InGaZnO4 with an amorphous structure, 13 O atoms (those within 4 Å of the defect) at an O vacancy holding one H (charge +1; as H on metal; the missing O was bonded to 1 In, 2 Ga and 1 Zn; nearest metals Ga at 1.9 Å, Zn at 2.1 Å, In at 2.3 Å, Ga at 2.5 Å and Ga at 2.9 Å) / DFT-r2SCAN (remark: not checked against measurements; a learned potential made the glass; without the cell's charged background, about 0.2 eV higher per unit of positive charge) / initial-state ⟨EB(defect) − EB(no defect)⟩ for the O 1s level of the same atoms: 0.15 eV